First-principles data

ZrNbCN (space group No. 123), -1.5% uniaxial strain along [001], other dimensions held; DFT-PBEsol; mean distance to the nearest neighbour: 2.205 Å; shortest distance from Nb to its first shell of neighbours: 2.205 Å; longest distance from Nb to its first shell of neighbours: 2.266 Å